Calculated properties

amorphous Al2SiO5, one Ar atom, at one cell's bottleneck, in a ring of 4 Al, 2 Si and 6 O atoms, centred 1.96 Å from the nearest atom of the undisturbed glass, closest contact Ar to O 2.55 Å, at the transition state; r2SCAN+rVV10 (remark: a learned potential made the glass; bonds of the glass change); Bader charge of Ar: -0.03 e; largest displacement of an atom of the glass: 1.35 Å; strain energy of the glass: 1.56 eV
amorphous In-Ga-Zn oxide (In:Ga:Zn = 1:1:4), Ga atom (neighbours O at 1.83, 1.83 and 1.85 Å; H at 1.69 Å; nearest metal Zn at 2.91 Å; 1.69 Å from the defect) at an O vacancy holding two H (charge +2; as one H on metal and a hydroxyl; the missing O was bonded to 1 Ga and 2 Zn; nearest metals Ga at 1.8 Å, Zn at 1.9 Å, Zn at 2.9 Å, Ga at 3.3 Å and Zn at 3.4 Å); r2SCAN (remark: not checked against measurements; a learned potential made the glass; without the cell's charged background, about 0.2 eV higher per unit of positive charge; with the core hole its sign may differ); initial-state Ga 1s binding-energy shift (relative to its element's mean in the defect-free film): 0.71 eV; initial-state Ga 1s binding-energy shift (relative to the same atom without the defect): 0.63 eV
the gas-phase dissociative ionization e⁻ + ZrCp(NH2)2 → ZrCp(NH2) + NH2⁺ + 2 e⁻; r2SCAN-D4//ωB97X-D3(BJ) (remark: not checked against measurements); thermochemical threshold energy at 0 K: 15.22 eV
bare Si(100), with buckled dimers (p(2×2)), reaction SiH3Cl → SiH3* + Cl*, 1.18 nm² cell, gas at 10 Pa; transition-state theory on r2SCAN+rVV10 (remark: this method missed its lab check on sticking probabilities; a lower path may exist; with estimated vibrations); Arrhenius activation energy of the reaction from the adsorbed state (250 °C): 0.15 eV; log10 of the prefactor of the reaction from the adsorbed state in s⁻¹ (250 °C): 11.7; log10 of the rate constant of the reaction from the adsorbed state in s⁻¹ (250 °C): 10.3; log10 of the reverse rate constant in s⁻¹ (250 °C): -7.5; log10 of the reaction probability per collision (250 °C): -1.4
Ru (P6$_{3}$/mmc, #194), in uniaxial strain normal to (0001), lateral lattice held; r2SCAN; lowest phonon frequency (over a small supercell's wavevectors without the translations, negative if imaginary, at 6% tensile strain): 2.07 THz
TaN (P-6m2), W migration by the vacancy mechanism, on Ta's site, paired with a vacancy of Ta; r2SCAN; Bader charge of W (in the lowest state): 1.34 e; magnetic moment of W (in the lowest state): 0.0 μB; relaxation volume (in the lowest state): -5.7 Å³; shortest W-N distance (in the lowest state): 2.13 Å
W (110), bare, reaction Hf(NEtMe)4 → C12H31HfN4* + H* (by C-H scission; Hf(NEtMe)4 = tetrakis(ethylmethylamido)hafnium) at a full inhibitor layer of butanal (bound by butanal → C4H7O* + ½ H2; 4.0 per nm²), less one molecule per cell,, 1.48 nm² cell, gas at 10 Pa; transition-state theory on optB88-vdW//r2SCAN+rVV10 (remark: not checked against measurements; with estimated vibrations); Arrhenius activation energy of the reaction from the adsorbed state (250 °C): 0.68 eV; log10 of the rate constant of the reaction from the adsorbed state in s⁻¹ (250 °C): 2.8; log10 of the reaction probability per collision (250 °C): -5.7
amorphous 4:2:3 indium-gallium-zinc oxide, Ga atom (bonded to 4 O; 2.88 Å from the defect) at an O vacancy holding two H (charge +2; as one H on metal and a hydroxyl; the missing O was bonded to 3 In; nearest metals In at 2.1 Å, In at 2.5 Å, Zn at 2.8 Å, In at 2.9 Å and Zn at 3.4 Å); HSE06 on r2SCAN geometries (remark: such values missed their lab check; a learned potential made the glass; the sign means little, as η is near 1); quadrupole coupling C_Q of ⁷¹Ga: -21.3 MHz
a Si dangling bond (backed by three C) with added SH near the interface of SiO2 on the polar faces of 4H-SiC, 0.8 Å into the 4H-SiC from interface 1, the Si face, (0001), of 4H-SiC against SiO2; HISS (remark: one site in one model; the site was built around H, so may be tight; a lower structure may be missing; not checked against measurements); binding energy (positive if bound) relative to a free SH radical (charge +1 before and after): 0.21 eV; binding energy (positive if bound) relative to a free SH radical (Fermi level at the VBM of 4H-SiC): 0.21 eV
zinc-blende AlAs (F-43m), P on Al's site, charge +2, no free-carrier scattering; PBEsol (partly with r2SCAN force constants) + T-matrix and Boltzmann transport (remark: the same calculation in r2SCAN missed its lab check on dopants that give free carriers; the defect's scattering is probably a little low); threshold defect concentration (lowering the lattice thermal conductivity at 300 K by 10%): 1.6e+19 cm⁻³; threshold defect concentration (lowering the lattice thermal conductivity at 300 K by 50%): 2.5e+20 cm⁻³
dissociation of adsorbed SiHCl$_{2}$ into SiHCl* and Cl* on Si-terminated t-MoSi$_{2}$(112) (tetragonal); harmonic transition-state theory on r2SCAN+rVV10//rev-vdW-DF2 (remark: the same calculation in rev-vdW-DF2 missed its lab check on barriers; no saddle, as the path falls straight to the products); log10 of the forward rate constant in s⁻¹ (200 °C): 10.3; log10 of the forward rate constant in s⁻¹ (300 °C): 10.7; log10 of the forward rate constant in s⁻¹ (400 °C): 11.0; log10 of the backward rate constant in s⁻¹ (300 °C, per site at unit coverages): 6.8
Al(CH$_{3}$)$_{2}$I/Mo(321); RPBE//rev-vdW-DF2 (remark: the same calculation in rev-vdW-DF2 missed its lab check; some starts fell apart, so it may be short-lived); adsorption energy (negative if bound): -1.72 eV; formation energy (against Al(s), CH4(g), HI(g) and H2(g)): -1.38 eV
gas-phase reaction CH3C(O)OH + cyclo[OSiH2OSiH2OSiH2] → CH3C(O)OSiH2OSiH2OSiH2OH, second reactant: a molecular model of a siloxane ring of three Si; surface modeled: silica; r2SCAN-D4//ωB97X-D3(BJ) (remark: not checked against measurements); reaction enthalpy at 298 K: -26.4 kJ/mol
hydrolysis of Si(OH)$_{2}$F–OSiH$_{3}$ (a cluster mimicking SiO$_{2}$) at the Si–O bond promoted by NH$_{3}$(aq), 3 further explicit waters, etchant at 1 mol/L, associative path; PBE0-D3(BJ)/SMD//B3LYP-D4 (remark: this method missed its lab check; the change with temperature is unreliable); log10 of the Eyring rate per bond in s⁻¹ (80 °C, 1 mol/L of etchant): 4.8
non-crystalline InGaZnO$_{4}$, In atom (neighbours O at 2.10, 2.13, 2.17, 2.20 and 2.28 Å; nearest metal Zn at 3.08 Å; 5.01 Å from the defect) at an O vacancy (charge +1; the missing O was bonded to 2 In and 1 Ga; nearest metals In at 1.7 Å, Ga at 1.9 Å, In at 2.3 Å, Ga at 3.7 Å and Ga at 3.7 Å); r2SCAN (remark: not checked against measurements; a learned potential made the glass; this method's Ga and In couplings were 30 to 70% too small in two measured radicals; the isotropic part lacks core polarization; this form is never the stable one in HSE06); isotropic ¹¹⁵In hyperfine coupling: 60.2 MHz; principal ¹¹⁵In hyperfine value (smallest in size): 58.3 MHz; principal ¹¹⁵In hyperfine value (middle in size): 58.4 MHz; principal ¹¹⁵In hyperfine value (largest in size): 64.0 MHz
AlN(0001), with three F for every four top Al atoms, reaction Al* + F* + Hhfac(g) → Al(hfac)* + HF(g) at a top Al atom (originally bonded to 3 N and 3 F), 1.33 nm² cell; RPBE//r2SCAN+rVV10 (remark: not checked against measurements; the polar slab has an unscreened field); reaction energy of the ligand's uptake: -0.47 eV
the reaction CH3CH(CH2)OH* → CH3C(CH2)OH* + H* on Ni(111); RPBE//rev-vdW-DF2 (remark: not checked against measurements); reaction energy (each species adsorbed separately): -0.11 eV
gaseous N,N'-diisopropyl-N'',N''-dimethylguanidine (Hguan), C atom (bonded to H, N and 2 C; C-N 1.45 Å, C-C 1.52 to 1.53 Å), isolated molecule; PBEsol ΔSCF on r2SCAN+rVV10 geometries; core-level C 1s binding energy (from the vacuum level, calibrated to one measured line): 290.93 eV; core-level C 1s binding-energy shift (relative to C bonded to 4 H in gaseous CH4): 0.09 eV
Lu/Ta co-substituted Pca2₁ ZrO$_{2}$ (Lu on 6.25% of cation sites, Ta on 6.25% of cation sites), stress-free, one quasi-random Zr28Lu2Ta2O64 cell, single domain, axis 1 the long one and 3 along the polarization as counted from fluorite; r2SCAN (remark: not checked against measurements); piezoelectric constant e33: -1.47 C/m²; piezoelectric constant e31: -2.04 C/m²; piezoelectric constant e32: -1.85 C/m²; piezoelectric constant e15: -0.31 C/m²; piezoelectric constant e24: 0.75 C/m²
gaseous MoCpCl(CO), name: carbonylchloro(cyclopentadienyl)molybdenum; ωB97X-D3(BJ); Hirshfeld charge on the Mo atom: 0.41 e; Hirshfeld charge on the cyclopentadienyl ligand: 0.00 e; Hirshfeld charge on the Cl atom: -0.30 e; Hirshfeld charge on the carbonyl ligand: -0.11 e; Hirshfeld spin population on the Mo atom: 1.54; Hirshfeld spin population on the cyclopentadienyl ligand: 0.17
Sr10Al4Si6O (Immm), r2SCAN structure, axes a < b < c; r2SCAN with spin–orbit coupling; product ρλ of resistivity and mean free path (constant mean free path, along a): 40.1 ×10⁻¹⁶ Ω m²; product ρλ of resistivity and mean free path (constant mean free path, along b): 1550 ×10⁻¹⁶ Ω m²; product ρλ of resistivity and mean free path (constant mean free path, along c): 1190 ×10⁻¹⁶ Ω m²; product ρλ of resistivity and mean free path (constant mean free path, from the conductivity's mean over directions): 113 ×10⁻¹⁶ Ω m²
α-cristobalite SiO$_{2}$(101) (4.9 single silanols/nm²), ordered monolayer of the silanetriol C6H3F5O3Si (O-H* + R-Si(OH)3 → O-Si(OH)2R* + H2O, R = pentafluorophenyl), 2.45 molecules per nm², 1 per cell; rev-vdW-DF2 (remark: this kind of calculation missed its lab check; such changes were mostly too negative; the silanes aren't cross-linked); change in work function on coating (the step in the vacuum level, with no band bending): 0.63 eV
RuCp2 adsorbed on bare TiN(111), ending in Ti, coverage 1.08 per nm², intact; vdW-DF2 (remark: the same calculation in r2SCAN+rVV10 missed its lab check; partly dissociated, with a bond stretched by over 18%; at best metastable, as a reacted form is lower in r2SCAN+rVV10); adsorption energy (negative if bound): -2.82 eV
Zr(NMe2)4 adsorbed on hydroxylated monoclinic HfO2(-111), with 2.3 terminal OH and 2.3 bridging OH per nm², coverage 0.76 per nm², intact; r2SCAN+rVV10 (remark: not checked against measurements; at best metastable, as a reacted form is lower in r2SCAN+rVV10); adsorption energy (negative if bound): -3.22 eV
wurtzite GaN with Zn on 12.5% of the cation sites and Ti on 12.5% of the cation sites, stress-free, one quasi-random Ga36Zn6Ti6N48 cell, single domain; PBEsol (remark: not checked against measurements); elastic constant C11: 307 GPa; elastic constant C12: 132 GPa; elastic constant C13: 106 GPa; elastic constant C33: 314 GPa; elastic constant C44: 78 GPa
gaseous SnMe3(O2CH), name: (formato)trimethyltin; ωB97M-V//ωB97X-D3(BJ) (remark: not checked against measurements); vertical ionization energy: 10.05 eV; adiabatic ionization energy: 8.60 eV; adiabatic electron affinity (the anion is rearranged): 0.05 eV; anion vertical detachment energy (the anion is rearranged): 2.02 eV
cobalt-doped ZrO$_{2}$ in the polar Pca2_1 phase, Co on 9.38% of cation sites with compensating V_O on 4.69% of O sites, stress-free, one quasi-random Zr29Co3O61 cell, single domain, axis 1 the long one and 3 along the polarization as counted from fluorite; r2SCAN+rVV10 (remark: not checked against measurements); piezoelectric constant d33: -1.0 pm/V; piezoelectric constant d31: 1.0 pm/V; piezoelectric constant d32: -3.3 pm/V; piezoelectric constant d15: 0.2 pm/V; piezoelectric constant d24: 11.2 pm/V; piezoelectric constant d33,f of a clamped film (along c): -2.02 pm/V
Fd-3m Si_(1−x)Al_x with x = 1.85% (9.2×10²⁰ substitutional Al atoms per cm³), periodic array of neutral dopants, at the undoped r2SCAN lattice, no spin-orbit coupling; LAK on r2SCAN geometries (remark: not checked against measurements); Fermi level below the valence band edge: 0.272 eV; Fermi level below the conduction band edge: 1.297 eV
the reaction Rh(CH2CHCH2)3* → Rh(CH2CHCH2)2(CH2CHCH)* + H* on Rh(111) precovered with 12.7 H per nm², 1.57 nm² cell; rev-vdW-DF2; C-H distance in the transition state (breaking bond): 1.46 Å; magnitude of the transition state's imaginary frequency (rigid slab): 413 cm-1; net Bader charge on the adsorbate in the transition state: 0.21 e; zero-point correction to the forward barrier: -0.15 eV
clean (11-20)-oriented GaN surface, reaction N2H4(g) → N2H3* + H* (dissociative adsorption; N2H3 goes to the Ga atom and H to the N atom) at two bonded surface atoms (bare Ga and bare N), 1.14 nm² cell; r2SCAN+rVV10; N-Ga distance at the transition state (a bond that the reaction forms): 1.97 Å; H-N distance at the transition state (a bond that the reaction forms): 1.28 Å; N-H distance at the transition state (a bond that the reaction breaks): 1.39 Å; lower bound on the transition state's imaginary frequency: 1363 cm-1
yttrium aluminum garnet (Y$_{3}$Al$_{5}$O$_{12}$), point defect Zn$_{\mathrm{Y}}$; HSE06; distance from the Zn atom to its nearest neighbour, O (charge +2): 2.02 Å; displacement of the Zn atom from the lattice site (charge +2): 0.61 Å; distance from the Zn atom to its nearest neighbour, O (charge +1): 2.03 Å; displacement of the Zn atom from the lattice site (charge +1): 0.62 Å; distance from the Zn atom to its nearest neighbour, O (charge 0): 2.07 Å; displacement of the Zn atom from the lattice site (charge 0): 0.53 Å
wurtzite Al$_{0.67}$Sc$_{0.33}$N(0001) film sandwiched between two Pt(111) electrodes under short-circuit boundary conditions, 8 cation planes thick, ordered alloy with zigzag chains of the rarer cation, fcc Pt strained to fit the film, abrupt single-domain model, with 1/3 N removed for each outermost cation at its top interface, polarized away from the top interface; RPBE on r2SCAN+rVV10 geometries (remark: the same calculation in HSE06 missed its lab check); electron barrier (interface that the polarization points away from): 1.45 eV; electron barrier (interface that the polarization points toward): 1.99 eV; hole barrier (interface that the polarization points away from): 1.57 eV; hole barrier (interface that the polarization points toward): 1.03 eV